Simulation summary

According to vdW-DF, the (110) surface plane of MnFe$_2$PdNi$_2$ (#99) (7.4 Å thin film) (remark: doubtful: it includes the strain energy of another functional's geometry) has a surface energy σ of 1.75 J/m^2.